Calculated properties

monoclinic LiCu$_{15}$Mo$_{8}$O$_{32}$ in C2 | r2SCANh | total magnetic moment per atom 0.00 Bohr magnetons per atom
orthorhombic YTe$_{3}$ in Cmcm | r2SCAN+rVV10 | total magnetic moment per atom 0.00 Bohr magnetons per atom
HfNbO4 in I4_1md | DFT (r2SCAN) | total magnetic moment per atom 0.00 Bohr magnetons per atom
InTi5N4 in P63/mmc | DFT (r2SCAN) (remark: the magnetic order is undecided) | total magnetic moment per atom 0.05 Bohr magnetons per atom
triclinic Y$_{24}$Al$_{7}$ReO$_{48}$ in P1 | DFT (r2SCAN) (remark: the magnetic order is undecided) | total magnetic moment per atom 0.03 Bohr magnetons per atom
Ca2Pt4Al3 in Cmce | DFT (r2SCAN) | total magnetic moment per atom 0.00 Bohr magnetons per atom
monoclinic Ag$_{2}$CdGeTe$_{2}$S$_{2}$ in C2 | DFT (r2SCAN) | total magnetic moment per atom 0.00 Bohr magnetons per atom
tetragonal MnCo$_{5}$Ga$_{4}$ in P4/mmm | DFT (r2SCAN) | total magnetic moment per atom 0.48 Bohr magnetons per atom
tetragonal ordered Mg$_{0.5}$Hg$_{0.375}$Cd$_{0.125}$SiP$_{2}$ in I$\bar{4}$ | r2SCANh | total magnetic moment per atom 0.00 Bohr magnetons per atom
monoclinic Ba$_{2}$ZnO$_{3}$ in C2/c | DFT (r2SCAN) | total magnetic moment per atom 0.00 Bohr magnetons per atom
tetragonal ThCu$_{2}$Zn$_{9}$ in I4$_{1}$/amd | DFT (r2SCAN) | total magnetic moment per atom 0.00 Bohr magnetons per atom
monoclinic Mg$_{16}$Ga$_{8}$AsP$_{7}$N$_{32}$ in Cm | r2SCANh | total magnetic moment per atom 0.00 Bohr magnetons per atom
monoclinic MgHg$_{2}$Se$_{3}$ in Cc | r2SCAN+rVV10 | total magnetic moment per atom 0.00 Bohr magnetons per atom
BaZr2O5 in Pnma | hybrid DFT (HSE06) | total magnetic moment per atom 0.00 Bohr magnetons per atom
monoclinic Cd$_{24}$Zn$_{7}$MnO$_{32}$ in Cm | DFT (r2SCAN) | total magnetic moment per atom 0.00 Bohr magnetons per atom
AgPSe in Pnma | DFT (r2SCAN) | total magnetic moment per atom 0.00 Bohr magnetons per atom
AgHf2N in P6_3/mmc | DFT (r2SCAN) | total magnetic moment per atom 0.00 Bohr magnetons per atom
Si53As in F-43m | hybrid DFT (HSE06) | total magnetic moment per atom 0.00 Bohr magnetons per atom
rhombohedral KSbO$_{3}$ in R$\bar{3}$ | optB86b-vdW | total magnetic moment per atom 0.00 Bohr magnetons per atom
monoclinic K$_{3}$SnTe$_{3}$ in P2$_{1}$/c | r2SCAN+rVV10 | total magnetic moment per atom 0.00 Bohr magnetons per atom
hexagonal Sc$_{2}$O$_{2}$S in P6$_{3}$/mmc | r2SCAN+D4 | total magnetic moment per atom 0.00 Bohr magnetons per atom
Er$_{2}$Ti$_{2}$O$_{7}$ pyrochlore | r2SCAN+rVV10 (remark: 4f moments left out) | total magnetic moment per atom 0.00 Bohr magnetons per atom
LaHgGa in P63mc | DFT (r2SCAN) | total magnetic moment per atom 0.00 Bohr magnetons per atom
cubic LaGaO$_{3}$ in Pm$\bar{3}$m | DFT (r2SCAN) | total magnetic moment per atom 0.00 Bohr magnetons per atom